First-principles data

At the vdW-DF2 level, an atomically thin sheet of SnSSe (uniaxial strain of +1.5% in the sheet plane, transverse to the shortest primitive vector, no Poisson relaxation) (remark: doubtful) shows an ionization energy of 6.90 eV.
At the PET-OMat-S (machine-learned potential) level, hafnium cobalt iridium silicide (HfCoIr₂Si₄) (space group Pm, monoclinic) shows a cell volume per atom of 14.6 A^3/atom.
According to HSE06@PBE, an atomically thin sheet of Pb₃ICl₅ has a calculated band gap Eg of 3.75 eV.
At the DFT (r2SCAN) level, Cd3HgZn2Se6 (space group Cm) (on the lattice of Cd3HgZn2S6) shows an electron effective mass of 0.11 m0.
According to GFN1-xTB (tight binding), W₂Mo₂S₇Se (space group Pm, monoclinic) (remark: doubtful: it relaxed to a cell whose proportions differ from the given one's by over 8%) has a cell volume per atom of 17.5 A^3/atom.
According to DFT (r2SCAN), InBP₂ (space group P3m1, trigonal) (remark: without LO-TO splitting) has an ω_max(Γ) of 711 cm^-1.
At the rSCAN level, hafnium zirconium sulfide (HfZr₃S₈) (space group Amm2, orthorhombic) shows a calculated smallest valence-to-conduction band gap at the same k-point of 1.234 eV.
According to LDA+SOC, tantalum ruthenium sulfide (Ta₄RuS₈) (space group P3̄m1, trigonal) has a calculated band gap Eg of 0.00 eV.